r²SCAN predicts that SnNa2Se3 (space group C2/m, #12) has a net magnetic moment of 0.0 μB per atom.
r²SCAN gives SrMnP2 (space group Amm2) a net magnetic moment of 0.0 μB per atom.
r²SCAN predicts that Ru7Sc4SiAs5 (space group Amm2, #38) has a net magnetic moment of 0.0 μB per atom.
r2SCAN+rVV10 predicts that Ag2CrS3 (space group Cmc21) has a net magnetic moment of 0.3 μB per atom.